HfW2/AlGaSb2 (110) was studied in r2SCAN meta-GGA, where its areal energy density of the interface equals 0.79 J/m2. Within a dielectric-dependent hybrid + SOC, BaTiO3/BiGaO3 on BiGaO3(001) is found to have an Ev(BaTiO3) - Ev(BiGaO3) of -0.844 eV, a calculated Eg(BaTiO3) of 3.198 eV and a calculated Eg(BiGaO3) of 3.294 eV. P63/mmc WSe2(0001) on Fd-3m MgAl2O4(111) was studied in r²SCAN+rVV10, where its work of separation equals 0.74 J/m2, its d_min (film–substrate) equals 2.43 Å and its dipole-induced potential shift at the interface equals 0.32 eV. a tetragonal MgGeAs2 (110)/tetragonal AgGaSe2 (110) heterostructure, coincidence cell 3 was studied in r²SCAN+rVV10 (remark: this method missed its lab check), where its Ev(MgGeAs2) - Ev(AgGaSe2) equals 0.21 eV and its Ec(MgGeAs2) - Ec(AgGaSe2) equals 0.61 eV. PtTe2 on PtS2 was studied in r²SCAN+rVV10 with HSE06 band edges (remark: this method failed a lab check: barrier for holes), where its Ev(PtS2) - Ev(PtTe2) equals -2.160 eV. amorphous SiO2/largely crystalline HfO2 with a layer of Nb oxide at 3.6×10¹⁴ cations/cm² was studied in r²SCAN with HSE06's opening (remark: a learned potential made the glass; this method failed its lab check), where its calculated VBM-to-CBM gap of the slab equals 4.354 eV. a BaSn0.75Ti0.25O3/BiInO3 heterostructure, strained to BiInO3 (001) was studied in a dielectric-dependent hybrid + SOC, where its Ev(BaSn0.75Ti0.25O3) - Ev(BiInO3) equals -0.960 eV, its calculated Eg(BaSn0.75Ti0.25O3) equals 4.321 eV and its calculated Eg(BiInO3) equals 3.432 eV. Within r²SCAN+rVV10, cubic ZnSe (110) covered by cubic ScAs (100) is found to have a d_min (film–substrate) of 2.54 Å and a dipole-induced potential shift at the interface of -0.70 eV. In0.375Ga0.625As0.75P0.25/InP on In0.25Ga0.75As(001) was studied in HSE06 + SOC, where its Ec(InP) - Ec(In0.375Ga0.625As0.75P0.25) equals 0.088 eV, its Ev(In0.375Ga0.625As0.75P0.25) - Ev(InP) equals 0.293 eV, its calculated Eg(In0.375Ga0.625As0.75P0.25) equals 1.031 eV and its calculated Eg(InP) equals 1.413 eV. Within r²SCAN+rVV10, Pm-3n Nb3Sn(100) on P-3m1 Ta2C(0001) is found to have a work of separation of 4.45 J/m2, a d_min (film–substrate) of 2.85 Å and a ΔΦ (Nb3Sn relative to Ta2C) of -0.89 eV. Within r²SCAN+rVV10, TiAl(101) on PdCoO2(01−12) (delafossite structure) is found to have a vertical distance across the interface of 1.46 Å. monolayer HfSSe stacked on monolayer arsenene was studied in HSE06 with r²SCAN's spin-orbit shift, where its calculated Eg(arsenene) equals 2.117 eV and its calculated Eg(HfSSe) equals 1.411 eV.